At the an independent-particle absorption spectrum (r²SCAN, shifted to HSE06's gap) level, monoclinic NaSi$_{2}$BO$_{6}$ (C2, No. 5) (gap: HSE06, wavelength: 589, thickness: 500) shows a calculated height of the onset of absorption above the band gap of 1.31 eV, a spread of the onset of absorption between polarisations of 0.35 eV, an absorption coefficient at 589 nm of 0.00 per μm, a limiting solar efficiency of a film 500 nm thick of 0.0 %, a refractive index at 589 nm of 1.53 and a birefringence at 589 nm of 0.008.